Simulation summary

HSE06 ΔSCF on r²SCAN+rVV10 geometries gives a Hf atom (in C6H18HfN3O3; bonded to 3 N and O, and to 2 O of the surface) of the adsorbed product of the step O-Hf(NMe2)3* + O3 → O-Hf(NMe2)2(NMeCH2-OOOH)* (earlier: Hf(NMe2)4 binds at O-H and loses NMe2 as HNMe2) on (1̄11)-oriented monoclinic HfO₂ after surface hydroxylation (2.3 × 10¹⁴ terminal and 2.3 × 10¹⁴ bridging OH groups/cm²) (adsorbed at a surface density of 0.76 × 10¹⁴ per cm²) (remark: its lab check passed, but had no case like this; its calibration, in a metal, may not carry over; the product may have lower forms; less sure for a transition metal in a compound) a Hf 4f7/2 core-level binding energy (CLBE, from the surface's pre-adsorption vacuum level, aligned to one measured peak) of 20.62 eV.
r²SCAN+rVV10 gives the etch step (*O)2Si(OH)2 + H2O(g) → (*O)Si(OH)3 + *OH (H2O breaking the Si-O back bond, with a neighbouring group of the surface as the proton's relay; once the site has reacted with 1 H2O) on α-cristobalite SiO₂(101) at a single-silanol coverage of 4.9 groups/nm² (simulation cell of 1.63 nm²) (remark: the product has a lower form) a change in the slab's outward dipole per simulation cell from the unreacted surface to the products before desorption of 0.26 e Å.
r²SCAN predicts that an ordered alloy with As on 1 of 32 Si sites in Si (Fd-3m) (neutral Si31As cell of symmetry I-43m, in shear on (111) along [11-2], other stresses relaxed) has a length of the most stretched Si–As bond at 38.5% shear strain of 2.512 angstrom, a length of the most stretched Si–As bond at 42% shear strain of 2.523 angstrom and a length of the most stretched Si–As bond at 45.5% shear strain of 2.530 angstrom.
LAK ΔSCF on r²SCAN geometries gives an O atom (neighbours Ga at 1.84 Å (which has 4 O), Ga at 1.90 Å (5 O), In at 2.13 Å (4 O); 3.03 Å from the defect) at interstitial H (charge -1; as H on metal; nearest metals In at 1.7 Å, Zn at 3.0 Å, Ga at 3.2 Å, Zn at 3.4 Å and Zn at 3.5 Å) in a-InGaZnO₄ obtained at a quenching rate of 270 K ps⁻¹ (remark: not checked against measurements; a learned potential made the glass; usually not the lowest form at this charge; without the cell's charged background, about 0.2 eV higher per unit of positive charge) a core-electron binding energy shift ΔCEBE of O 1s from the O mean in the defect-free film of -0.44 eV.
transition-state theory on optB88-vdW//r²SCAN+rVV10 gives the reaction MoO2Cl2 → MoO2Cl* + Cl* at a full inhibitor layer of 1,3-dimethylimidazol-2-ylidene (bound by IMe → C5H7N2* + ½ H2; 2.6 per nm²), less one molecule per cell, on bare molybdenum(110) (1.54 nm² surface unit cell, gas-phase pressure of 10 Pa) (remark: not checked against measurements; a structure isn't fully relaxed; from a constrained structure, not a true saddle; its electronic state is in doubt; the product can fall back, so it assumes a further step that takes 1 s; with estimated vibrations) a log10 of the net rate per site in s⁻¹ at 250 °C, for this reaction in the absence of competing ones of -5.1, a log10 of the net rate per site in s⁻¹ at 400 °C, for this reaction in the absence of competing ones of -3.9 and a log10 of the net rate per site in s⁻¹ at 550 °C, for this reaction in the absence of competing ones of -3.2.
r²SCAN with HSE06 band edges predicts that a B interstitial (Bᵢ) in monoclinic ZrO₂ (P2₁/c) (each chemical potential set to the energy per atom of the pure element) (remark: a lower state may be missing; not checked against measurements) has a defect formation energy at mid-gap of -0.64 eV and a stable charge state q at midgap EF of 3 e.
transition-state theory on r²SCAN+rVV10 predicts that tetrakis(ethylmethylamido)hafnium adsorbed on a full inhibitor layer of pyridine (bound by pyridine → pyridine*; 2.5 per nm²) on bare ruthenium(0001) (1.57 nm² surface unit cell, gas-phase pressure of 10 Pa) (remark: not checked against measurements; the inhibitors move aside, over an unknown barrier; with estimated vibrations) has a lg θeq for molecular adsorption at 250 °C, with no reactions considered of -14.5.
r²SCAN on HSE06 geometries gives Ge on Si's site in β-Si3N4 (P63/m) (charge -1, spin 1/2, about Cs symmetry, nucleus: Si with 4 N at 1.70 to 1.75 Å, 3.15 Å from the atom with the most spin) (remark: this charge is never the stable one; the isotropic part lacks core polarization) a ²⁹Si isotropic hf coupling (Axx + Ayy + Azz)/3 of -23.2 MHz and an A_dip(²⁹Si) (A∥ = A_iso + 2A_dip) of -1.18 MHz.
r²SCAN+rVV10 predicts that a metal-ferroelectric-metal stack of (001)-oriented Pca2_1 Hf₀.₅Zr₀.₅O₂ and Ni(001) electrodes at zero bias (8 cation planes thick, ordered alloy, fcc Ni strained to fit the film, abrupt single-domain model, polarization counted from cubic fluorite, at the interface that the polarization points toward) (remark: not checked against measurements) has a density of atomic contacts across the interface between film-side O and electrode-side Ni of 9.5 per nm², a minimum O(film)–Ni(electrode) interatomic distance d_min of 1.97 angstrom, an average O(film)–Ni(electrode) bond length of 2.02 angstrom, a density of atomic contacts across the interface between film-side Hf and electrode-side Ni of 13.3 per nm², a minimum Hf(film)–Ni(electrode) interatomic distance d_min of 2.55 angstrom and an average Hf(film)–Ni(electrode) bond length of 2.86 angstrom.